{"compound": "isolated La atom dissolved interstitially in an amorphous Si-rich SiN:H dielectric (H atomic fraction 13%)", "system": "q = +1, cell-to-cell mean", "method": "r²SCAN", "remark": "the glass is a bond-switching model", "net spin moment (at the start of migration) [μB]": 0.0, "distance from La to its nearest atom (at the start of migration) [Å]": 2.27, "strain energy of the glass (at the start of migration) [eV]": 5.64}